Calculated properties

Within MACE-MPA-0+D3(BJ) (machine-learned potential), ZnGe$_2$O$_5$ (P$\bar{1}$) is found to have an arithmetic mean of the Voigt and Reuss shear moduli of 52.35 GPa, a VRH Young's modulus of 132.3 GPa, a Voigt-Reuss-Hill Poisson ratio ν$_{VRH}$ of 0.264, an aggregate compressional wave velocity V$_P$ of 5.386 km s⁻¹, a v$_t$ (polycrystal) of 3.051 km s⁻¹ and a Debye temperature Θ$_D$ from the average sound velocity of 458.0 K.